Calculated properties

Q: What does PBEsol+DMFT give for VZrO4 (space group #12)?
A: The largest persistent d-electron local moment in the paramagnet is 1.002 μ_B and the max. instantaneous d moment is 1.566 μ_B.

Task: estimate the r2SCAN+D3(BJ)-ATM+SOC result for W5S7Se3 (space group #8) (remark: doubtful: it includes the strain energy of another functional's geometry).
Answer: formation enthalpy -0.86 eV/atom

Task: estimate the HSE06 result for a neutral Ge-on-Si antisite (GeSi) (site 2 of 3) in Sn6Ge7Si3 (space group #6) (32-atom cell).
Answer: theoretical E_gap (HOMO-LUMO) 0.000 eV

Q: What does PBEsol give for Co2Mo2W (space group #107)?
A: The single-crystal elastic constant C13 is 154.2 GPa, the single-crystal elastic constant C33 is 476.9 GPa, the single-crystal elastic constant C44 is 110.6 GPa, the highest spin moment of any atom is 0.875 μ_B, the νH is 0.307 and the aggregate compressional wave velocity VP is 5.554 km/s.

Task: estimate the r2SCAN result for Cu4Sc3Si2 (space group #189).
Answer: unit-cell parameter a 6.385 Å and lattice parameter c 3.925 Å

Task: estimate the PBEsol result for InAg2Sr2 (space group #15).
Answer: density of electronic states g(E) within roughly 0.2 eV on either side of the Fermi level 0.618 states/eV per atom

Q: What does SevenNet-0 (machine-learned potential) give for a substitutional Sb impurity at the Si site (SbSi) in Al2SiO5 (space group #58) (1 in 4)?
A: The substitution energy is 6.56 eV.

Task: estimate the r2SCAN result for the neutral O interstitial (O_i) in AlGaTi4N2 (space group #187) (32-atom cell).
Answer: density of electronic states g(E) within roughly 0.4 eV on either side of the Fermi level 0.403 states/eV per atom

Q: What does WC give for a substitutional C impurity at the N site (CN) (next to 1 Ga and 3 In) in GaInN2 (space group #160) (1 in 14) (remark: doubtful: the moment doesn't fit the electron count, so bands are partly filled on this k-mesh)?
A: The total spin magnetic moment of the cell is 0.846 μ_B and the highest spin moment of any atom is 0.318 μ_B.

Task: estimate the r2SCAN result for the neutral He interstitial (He_i) in RuAgKCl6 (space group #149) (27-atom cell).
Answer: total spin magnetic moment of the cell 6 μ_B and highest spin moment of any atom 1.293 μ_B

Q: What does r2SCAN give for a neutral Zn-on-Cu antisite (ZnCu) in Zn3Cu2Ca (space group #191) (36-atom cell, from the pure elements)?
A: The formation energy E_f is -0.10 eV.

Q: What does HISS give for the (100) surface of RuCoNi (space group C2/m) (15.7 Å film)?
A: The total magnetic moment per atom is 1.60 μ_B/atom.

Task: estimate the r2SCAN+SOC result for a neutral Ta vacancy defect (VTa) (site 2 of 5) in Ta7HfC8 (space group #10) (32-atom cell, from the pure elements) (remark: doubtful: it includes the strain energy of another functional's geometry).
Answer: formation energy E_f 3.99 eV

Q: What does WC give for Ni2PdCo (space group #160) (remark: doubtful: it includes the strain energy of another functional's geometry)?
A: The formation enthalpy is 0.06 eV/atom.

Task: estimate the MS-PBEl result for Ba3WO6 (space group C2/m) (remark: doubtful: it includes the strain energy of another functional's geometry).
Answer: formation enthalpy -2.61 eV/atom

Q: What does r2SCAN give for a substitutional Mn impurity at the Cu site (MnCu) in SnCu3 (space group #194) (16.7% Mn)?
A: The density of electronic states g(E) within roughly 0.4 eV on either side of the Fermi level is 0.309 states/eV per atom, the spin polarisation in the vicinity of the Fermi level is -18.08 %, the total spin magnetic moment of the cell is 4.107 μ_B and the highest spin moment of any atom is 3.954 μ_B.

Q: What does r2SCAN+SOC give for PtMo2C (space group #164)?
A: The density of electronic states g(E) within roughly 0.4 eV on either side of the Fermi level is 0.670 states/eV per atom.

Q: What does OFR2 give for MnTiSb (space group #129)?
A: The density of electronic states g(E) within roughly 0.2 eV on either side of the Fermi level is 0.532 states/eV per atom.

Task: estimate the r2SCAN result for AlCoLa (space group #14).
Answer: density of electronic states g(E) within roughly 0.4 eV on either side of the Fermi level 0.638 states/eV per atom

Task: estimate the PBEsol result for CaCu5-type Co5Y.
Answer: unit-cell parameter a 4.831 Å and lattice parameter c 3.891 Å
In experiments on it, a = 4.937, c = 3.978 Å.

Task: estimate the r2SCAN result for the neutral H interstitial (H_i) in CoVSi (space group #166) (24-atom cell, from the pure elements).
Answer: formation energy E_f 0.12 eV

Q: What does r2SCAN give for a neutral Ag vacancy in Ba4PtAg2 (space group P-1) (35-atom cell)?
A: The largest displacement magnitude among host-lattice atoms is 0.182 Å.

Task: estimate the LDA result for a 2D sheet of SnGeSb4Te8 (space group #12) (1 layer).
Answer: ionization energy 4.75 eV

Q: What does PBEsol give for AgLi2AsSe2S2 (space group #42) (remark: doubtful)?
A: The CBM effective mass is 0.43 m₀.

Task: estimate the PET-MAD-S 1.6 (machine-learned potential) result for a substitutional F impurity at the N site (FN) in anti-NiAs-type niobium(III) nitride (1 in 18).
Answer: substitution energy 1.14 eV

Q: What does HISS give for a substitutional As impurity at the S site (As_S) (next to 2 Mo and 1 V) in a sheet of VMoS4 (1 in 24) (remark: doubtful)?
A: The vacuum work function is 6.26 eV.

Q: What does PBEsol give for a (11-20)-oriented NiRu3Mo2 surface (space group #187) (6.8 Å film)?
A: The total magnetic moment per atom is 0.04 μ_B/atom.

Q: What does LDA give for Cu substituting for Co in CoAlSi (space group F-43m) (1 in 8)?
A: The substitution energy is 0.68 eV.

Q: What does HSE06 give for TiSi (space group C2/c)?
A: The volume per atom is 14.6 Å³ per atom.

Q: What does r2SCAN+rVV10 give for a neutral C vacancy defect (VC) in rhodochrosite (manganous carbonate) (space group #167) (40-atom cell)?
A: The total spin magnetic moment of the cell is 2 μ_B and the highest spin moment of any atom is 4.565 μ_B.

Q: What does PBEsol give for the (11-20) surface of Y3PdAg2 (space group P-3m1) (5.0 Å film)?
A: The vacuum work function is 3.16 eV.

Task: estimate the r2SCAN result for the (001) surface of BaSr (space group Fd-3m) (9.6 Å film).
Answer: surface formation energy 0.34 J m-2